Calculated properties

We ran r²SCAN on RbZnAlP2 (P63mc) (temperature: 300) and found that its free path beyond which half of the heat is carried at 300 K by the Boltzmann equation in r2SCAN is 18.1 nm.

When GaZrS3 (R3m) is calculated with r2SCAN+rVV10, the free path beyond which half of the heat is carried at 300 K by the Boltzmann equation in r2SCAN is 67.3 nm, the mean lattice thermal conductivity with one isotope of each element at 300 K by the Boltzmann equation in r2SCAN is 12.96 W/(m K) and the share of the heat-carrying phonons' scattering that is by four-phonon collisions at 300 K by the Boltzmann equation in r2SCAN is 8 %.

We ran r2SCAN+rVV10 on K2ZnTe2 (Ibam) and found that its free path beyond which half of the heat is carried at 300 K by the Boltzmann equation in r2SCAN is 18.4 nm, its mean lattice thermal conductivity with one isotope of each element at 300 K by the Boltzmann equation in r2SCAN is 1.12 W/(m K), its share of the heat-carrying phonons' scattering that is by four-phonon collisions at 300 K by the Boltzmann equation in r2SCAN is 10 % and its lattice thermal conductivity in its best direction at 300 K by the Boltzmann equation in r2SCAN is 1.62 W/(m K).

We ran r²SCAN on RbBe2(BO3)F2 (R-3c) and found that its free path beyond which half of the heat is carried at 300 K by the Boltzmann equation in r2SCAN is 5.1 nm, its mean lattice thermal conductivity with one isotope of each element at 300 K by the Boltzmann equation in r2SCAN is 3.65 W/(m K) and its share of the heat-carrying phonons' scattering that is by four-phonon collisions at 300 K by the Boltzmann equation in r2SCAN is 16 %.